Simulation summary

According to r²SCAN+rVV10, Ni/H/Si(100)-(2×1) (single Ni adatom, one H per dimer atom) has a closest H separation at the diffusion saddle point (lowest-barrier hop) of 1.81 Å, a height above the topmost atom of the clean surface at the saddle point of the lowest-barrier hop of -1.56 Å and an absolute value of the Hirshfeld-projected spin moment on the adatom, easiest-hop TS of 0.00 μ_B.

At the r²SCAN+rVV10 level, a single gold atom on the ruthenium (0001) surface covered by a full monolayer of hydrogen at fcc hollow sites shows a distance to the closest H atom at the energetically most favorable site of 1.79 Å, an adsorption height at the most stable site, measured from the clean surface's topmost atom of 1.23 Å, a Bader charge in the most favourable adsorption site of -0.07 e and an absolute Hirshfeld spin moment of the adatom at its most stable site of 0.00 μ_B.

At the r²SCAN+rVV10 level, a single Au atom adsorbed on TiN(111) with a monolayer of NH in the positions the next N layer would occupy (remark: an idealized termination) shows a distance to the closest H atom at the energetically most favorable site of 2.13 Å, an adsorption height at the most stable site, measured from the clean surface's topmost atom of 1.68 Å, a Bader charge in the most favourable adsorption site of -0.55 e and an absolute Hirshfeld spin moment of the adatom at its most stable site of 0.00 μ_B.

At the r²SCAN+rVV10 level, a single Co adatom on 4H-SiC(0001), with one H on each top Si atom shows a closest H separation at the diffusion saddle point (lowest-barrier hop) of 1.67 Å, a height above the topmost atom of the clean surface at the saddle point of the lowest-barrier hop of 0.18 Å, a Bader charge at the saddle point for the most favorable hop of 0.12 e and an absolute value of the Hirshfeld-projected spin moment on the adatom, easiest-hop TS of 1.15 μ_B.